crystal, case, theory, remark, result
SnO2 (P42/mnm) with F on 1.04% of the O sites (5.7×10²⁰ cm⁻³), "periodic array of neutral dopants, at the undoped r2SCAN lattice, site symmetry mm2", DFT-r2SCAN, not checked against measurements, mean NN distance dNN of F 2.201 Å; minimum nearest-neighbor bond length d_min of F 2.178 Å; longest bond length around F 2.212 Å; magnitude of the F off-centring from the lattice site 0.02 Å; average first-nearest-neighbor (1NN) distance at the host site prior to substitution 2.064 Å
a-In2O3 with interstitial O, "at a site where it rests at charge 0 as a peroxide ion, with O bonded to In at 2.15 Å, In at 2.40 Å, and O bonded to In at 2.20 Å, In at 2.23 Å, In at 2.26 Å", DFT-r2SCAN, "a learned potential made the glass; not checked against measurements, and a related check on crystals missed; one site in one model", (0/2-) charge transition level above the VBM 0.53 eV
amorphous In-Ga-Zn oxide (In:Ga:Zn = 3:1:1), "O atom (bonded to 3 In and 1 Zn; 3.85 Å from the defect) at interstitial H (charge -1; as a hydroxyl; nearest metals In at 2.6 Å, In at 2.6 Å, In at 3.2 Å, Ga at 3.3 Å and Zn at 3.7 Å)", DFT-r2SCAN, "not checked against measurements; a learned potential made the glass; metals trap two of the electrons, and in HSE06 such forms are almost never as stable as charge +1; without the cell's charged background, about 0.2 eV higher per unit of positive charge; with the core hole its sign may differ", initial-state O 1s core-level binding energy shift relative to the O average in the defect-free film 0.18 eV; change in the atom's initial-state O 1s binding energy on introducing the defect -0.05 eV
an isolated pair of neutral Cr and Rb atoms, "lowest electronic state found, spin-unrestricted", scalar-relativistic r2SCAN, -, 2M_S at R = 1.2 Å 3; 2M_S at R = 1.3 Å 3; 2M_S at R = 1.4 Å 3; 2M_S at R = 1.5 Å 5; 2M_S at R = 1.6 Å 5; 2M_S at R = 1.8 Å 5
"amorphous mixed oxide of indium, gallium and zinc in the atomic proportions 1:4:1", "O atom (bonded to 2 Ga and 1 Zn; 3.04 Å from the defect) at an O vacancy holding two H (charge 0; as two H on metals; the missing O was bonded to 3 Ga; nearest metals Ga at 1.8 Å, Ga at 2.0 Å, Ga at 2.4 Å, Ga at 2.8 Å and Zn at 3.2 Å)", DFT-r2SCAN, such values missed their lab check; a learned potential made the glass, electric quadrupole coupling constant C_Q of the O-17 nucleus 5.15 MHz; asymmetry parameter η of the electric field gradient tensor 0.70
Si(111)–SiO2 interface, "interstitial H (charge +1; 5.1 Å into the amorphous SiO2 from the interface; nearest its centre are H at 0.0 Å, O at 1.0 Å and O at 2.3 Å) in a stack", PBEsol on HSE06 geometries, atoms' shifts narrowly missed their lab check; one small model of the interface, initial-state shift in the 1s binding energy of one oxygen atom caused by the defect centered 3.8 Å away 0.70 eV
gas-phase dissociation AlMe(O2CH)⁻ (rearranged) → Al(O2CH)⁻ (rearranged) + CH3, -, ωB97M-V//ωB97X-D3(BJ), not checked against measurements, ΔE_diss(0 K) 2.94 eV
[In(C2O4)(OH)(H2O)3] in aqueous solution, "octahedral, singlet, ligand bound by 2 carboxyl O; ligand, in any protonation state: oxalate", ωB97M-V/SMD//B3LYP-D4 with no outer waters, -, lowest In–O(carboxyl) Wiberg bond index 0.34; greatest Wiberg BO of any In–O(carboxy) bond 0.35; Wiberg bond order of the In–hydroxide bond 0.61; lowest In–OH2 Wiberg bond index 0.26; maximum indium–water bond order (Wiberg) 0.27
a-SiO2 with a surface OH coverage of 4.1 per nm², "WCl5 adsorbed on a full inhibitor layer of (dimethylamino)trimethylsilane (bound by SiMe3(NMe2) + H* → SiC3H9* + C2H7N; 2.8 per nm²), less one molecule per cell,, 1.45 nm² cell", transition-state theory on optB88-vdW//r2SCAN+rVV10, not checked against measurements; one patch of a glass that a learned potential made; the slab has a lower form; with estimated vibrations, Arrhenius parameter Ea of molecular desorption at 400 °C 0.87 eV; log10 of the molecular desorption rate constant in s⁻¹ at 250 °C 8.9; log10 of the molecular desorption rate constant in s⁻¹ at 400 °C 10.8; log10 of the molecular desorption rate constant in s⁻¹ at 550 °C 12.0
amorphous InGaZnO4 cooled from the melt at 3 K/ps, "O atom (neighbours Ga at 1.86 Å (which has 4 O), In at 2.06 Å (5 O), In at 2.20 Å (5 O)), defect-free, quenched sample 2, rearranged to a lower form, 1 eV broadening, energy scale calibrated to ZnO's measured peak", r2SCAN with a full core hole, such values missed their lab check; a learned potential made the glass, oxygen K-edge photoabsorption onset (defined by σ reaching 0.25 Mb) 531.78 eV; center of mass of the O K-edge XAS spectrum between 528 and 548 eV 538.45 eV; energy position of peak 1 of 2 in the O K-edge X-ray absorption near-edge structure 533.2 eV; energy of the 2nd of 2 peaks in the O K-edge XANES 536.7 eV
an antiparallel bilayer of PtS2 in AbC AcB stacking, "under a vertical pressure of 2 GPa, sites lettered from the bottom, anions in capitals", rev-vdW-DF2 with spin-orbit coupling, not checked against measurements, calculated electronic band gap 0.92 eV
"hydroxylated wurtzite ZnO(10-10), with 3.0 terminal OH, 3.0 bridging OH and 3.0 H2O per nm²", "band of the bend of OH bonded to three Zn (mixed with the wag of OH2 bonded to Zn; the lower in wavenumber of 2 such; 4 modes per cell), 1.3 nm² cell", DFT-PBEsol, not checked against measurements, "integrated IR absorption intensity per cell, polarised along the surface normal 8.8 km/mol"